DFT results

[DFT-LDA] filled β-cristobalite-type CsN2Ta: bulk modulus B_0 = 115 GPa
[GGA-PBEsol] In2MgSe6Zn2 [P1], -1% (100) biaxial strain (remark: without LO-TO splitting): highest phonon wavenumber at q = 0 (without LO–TO splitting) = 314 cm^-1
[r2SCAN+rVV10] boron monoselenide (BSe) [R-3m], -2% (0001) biaxial strain: calculated direct gap E_g,dir = 3.474 eV
[PET-OMat-S (machine-learned potential)] N6NbTa5 [P-62m]: bulk modulus B_0 = 346 GPa